Computed values

compound	case	functional	remark	result
polar Pca2₁ ZrO2 containing Sc on 18.8% of cation sites together with compensating O-site vacancies on 4.69% of O sites	stress-free, one quasi-random Zr26Sc6O61 cell, single domain, axis 1 the long one and 3 along the polarization as counted from fluorite	r2SCAN meta-GGA	not checked against measurements; a more distorted form of the stress-free polar phase is lower	piezoelectric modulus e31 0.69 C/m²; piezoelectric modulus e32 -1.11 C/m²; piezoelectric modulus e15 0.16 C/m²; piezoelectric modulus e24 1.13 C/m²
HfO2:Ce (Pca2₁, Ce on 6.25% of cation sites)	(111) film at +3% biaxial strain, one quasi-random Hf30Ce2O64 cell, single domain, axis 1 the long one and 3 along the polarization as counted from fluorite	DFT (PBEsol)	not checked against measurements	piezoelectric modulus e31 -3.53 C/m²; piezoelectric modulus e32 -2.14 C/m²; piezoelectric modulus e15 -0.58 C/m²; piezoelectric modulus e24 0.72 C/m²
wurtzite AlN with Sc on 33.3% of the cation sites	(0001) film at +3% biaxial strain, one quasi-random Al32Sc16N48 cell, single domain	DFT (PBEsol)	not checked against measurements	piezoelectric modulus e31 -0.83 C/m²; piezoelectric modulus e15 -0.08 C/m²; piezoelectric modulus e31,f of a laterally clamped film -5.98 C/m²
Hf0.5Zr0.5O2:Ge (Pca2₁, Ge on 6.25% of cation sites)	(001) film at -3% biaxial strain, one quasi-random Hf15Zr15Ge2O64 cell, single domain, axis 1 the long one and 3 along the polarization as counted from fluorite	r2SCAN meta-GGA	not checked against measurements	piezoelectric modulus e31 -0.91 C/m²; piezoelectric modulus e32 -1.67 C/m²; piezoelectric modulus e15 -0.05 C/m²; piezoelectric modulus e24 0.75 C/m²
wurtzite AlN with 50% Sc on the cation sublattice, the Sc atoms occupying only every other basal plane	stress-free, Al24Sc24N48 cell, single domain	r2SCAN meta-GGA	-	piezoelectric modulus e31 -0.55 C/m²; piezoelectric modulus e15 -0.30 C/m²; piezoelectric modulus e31,f of a laterally clamped film -1.71 C/m²
polar orthorhombic (Pca21) Hf0.5Zr0.5O2	(101) film at +3% biaxial strain, one quasi-random Hf16Zr16O64 cell, single domain, axis 1 the long one and 3 along the polarization as counted from fluorite	DFT (PBEsol)	not checked against measurements	piezoelectric modulus e31 -3.99 C/m²; piezoelectric modulus e32 -2.58 C/m²; piezoelectric modulus e15 -0.47 C/m²; piezoelectric modulus e24 0.80 C/m²
polar orthorhombic (Pca21) Hf0.5Zr0.5O2 with Be on 3.12% of the cation sites and compensating vacancies on 1.56% of the O sites	(001) film at -2% biaxial strain, one quasi-random Zr16Hf15BeO63 cell, single domain, axis 1 the long one and 3 along the polarization as counted from fluorite	r2SCAN+rVV10	not checked against measurements	piezoelectric modulus e31 -0.80 C/m²; piezoelectric modulus e32 -1.77 C/m²; piezoelectric modulus e15 -0.06 C/m²; piezoelectric modulus e24 0.81 C/m²
polar orthorhombic (Pca21) HfO2 with Ca on 3.12% of the cation sites and compensating vacancies on 1.56% of the O sites	(111) film at +3% biaxial strain, one quasi-random Hf31CaO63 cell, single domain, axis 1 the long one and 3 along the polarization as counted from fluorite	r2SCAN+rVV10	not checked against measurements	piezoelectric modulus e31 -2.77 C/m²; piezoelectric modulus e32 -1.94 C/m²; piezoelectric modulus e15 -0.43 C/m²; piezoelectric modulus e24 0.74 C/m²
polar Pca2₁ Hf0.5Zr0.5O2 containing Ca on 3.12% of cation sites together with compensating O-site vacancies on 1.56% of O sites	(001) film at -3% biaxial strain, one quasi-random Zr16Hf15CaO63 cell, single domain, axis 1 the long one and 3 along the polarization as counted from fluorite	DFT (PBEsol)	not checked against measurements	piezoelectric modulus e31 -0.17 C/m²; piezoelectric modulus e32 -1.84 C/m²; piezoelectric modulus e15 0.10 C/m²; piezoelectric modulus e24 0.89 C/m²
polar Pca2₁ ZrO2 containing Sc on 6.25% of cation sites together with compensating O-site vacancies on 1.56% of O sites	(001) film at -3% biaxial strain, one quasi-random Zr30Sc2O63 cell, single domain, axis 1 the long one and 3 along the polarization as counted from fluorite	DFT-LDA	not checked against measurements	piezoelectric modulus e31 0.27 C/m²; piezoelectric modulus e32 -2.10 C/m²; piezoelectric modulus e15 0.15 C/m²; piezoelectric modulus e24 1.08 C/m²
polar orthorhombic (Pca21) ZrO2	(101) film at +3% biaxial strain, single domain, axis 1 the long one and 3 along the polarization as counted from fluorite	DFT-LDA	not checked against measurements	piezoelectric modulus e31 -2.62 C/m²; piezoelectric modulus e32 -2.00 C/m²; piezoelectric modulus e15 -0.24 C/m²; piezoelectric modulus e24 0.94 C/m²
wurtzite AlN with Ca on 16.7% of the cation sites and Si on 16.7% of the cation sites	(0001) film at -2% biaxial strain, one quasi-random Al32Ca8Si8N48 cell, single domain	r2SCAN meta-GGA	not checked against measurements	piezoelectric modulus e31 -0.82 C/m²; piezoelectric modulus e15 -0.49 C/m²; piezoelectric modulus e31,f of a laterally clamped film -0.91 C/m²